Computed values

Formula  Symmetry  System  Functional  Remark  Result  experimental value
CdZnSn$_{2}$O$_{6}$  R3, #146  -  PBE  doubtful: it includes the strain energy of another functional's geometry  formation enthalpy -1.44 eV per atom  -
wurtzite boron nitride  -  -  PBE0  -  calculated E$_{g}$ 7.29 eV  BN (hexagonal, P63/mmc): band gap = 6.4 eV (approximate)
Ag$_{3}$In$_{3}$Sn$_{2}$  Pmm2, #25  at 4 GPa  PBE  -  volume 22.4 Å³ per atom  -
Al$_{2}$PAs  Pmn2$_{1}$, #31  (001) in-plane biaxial strain of +1.6%  GFN1-xTB (tight binding)  -  volume 21.9 Å³ per atom  -